First-principles data

formula & case & method & remark & dNN of Ru [Å] \\
\hline
one Ru interstitial in hydrogenated amorphous silicon carbide, a-SiC:H, at 42% H & for q = 0, averaged over cells with only the lowest-energy site of each counted & DFT-r2SCAN & this method missed its lab check; the glass is a bond-switching model & 1.59 \\